First-principles data

Q: What does HSE06 ΔSCF on r2SCAN+rVV10 geometries give for a C atom (in C2H5O3Zn; bonded to 2 H, O and C) of the adsorbed product of the step O-ZnEt* + O3 → O-Zn(OOOEt)* (earlier: ZnEt2 binds at O-H and loses Et as C2H6) on ZnO(0001) (wurtzite, hydroxylated, 5.6 bridging OH/nm²) (coverage 0.92 per nm²) (remark: its lab check passed, but had no case like this; the slab has an unscreened polarization field; the slab's own field lowers the top's lines by roughly 0.2 eV against the substrate's; the product may have lower forms)?
A: The binding energy E_b of the carbon 1s level with respect to the vacuum level of the surface without adsorbates (calibrated to one measured line) is 289.85 eV.

Q: What does RPBE//rev-vdW-DF2 give for H2 on Rh(211) with 15.0 preadsorbed H atoms per nm² (1.07 nm² cell) (remark: the same calculation in rev-vdW-DF2 missed its lab check on clean surfaces; a pose with a barely broken bond is lower; an adsorbed state may be short-lived; only a state on top of the layer, and a chemisorbed one may have been missed; it may split as it lands)?
A: The energy of adsorption (negative = exothermic) is 0.02 eV.